First-principles data

When AlLaGe (I41md) is calculated with PBEsol (remark: doubtful), the mean density of states in a window of roughly ±0.2 eV centred on EF is 0.226 states/eV per atom.

When NbHfPb2O6 (P4/mmm) (+1.2% equibiaxial strain in (110)) is calculated with PBEsol, the mean density of states in a window of roughly ±0.2 eV centred on EF is 0.437 states/eV per atom, the ΔE vs. the undeformed cell is 4.099 meV atom⁻¹ and the ⟨σ∥⟩ (tension positive) is 4.255 GPa.